DFT results

reaction [Ni(C3H4N2)(H2O)5]²⁺ + C3H4N2 ⇌ [Ni(C3H4N2)2(H2O)4]²⁺ + H2O in aqueous solution, ligand, in any protonation state: imidazole | r²SCAN-D4/SMD//B3LYP-D4 with no outer waters (remark: the same calculation in ωB97M-V/SMD missed its lab check; the method's mean absolute error on like measurements is 8.8 log units) | log K for binding at 25 °C: 3.3
reaction [Pd(H2O)4]²⁺ + C3H4N2 ⇌ [Pd(C3H4N2)(H2O)3]²⁺ + H2O in aqueous solution, ligand, in any protonation state: imidazole | PBE0-D3(BJ)/SMD//B3LYP-D4 with 12 explicit outer waters (remark: the same calculation in ωB97M-V/SMD missed its lab check; the method's mean absolute error on like measurements is 2.2 log units; a structure keeps a stray imaginary mode) | log K for binding at 25 °C: 12.7